Simulation summary

Randomly placed La vacancies in Al2La (Fd-3m) (5.9 per 100 lattice sites, or 18% of the La sites) was studied in DFT-PBEsol, where its minimum La–La nearest-neighbor distance equals 3.38 Å, its shortest La–Al distance equals 3.15 Å and its minimum Al–Al nearest-neighbor distance equals 2.73 Å.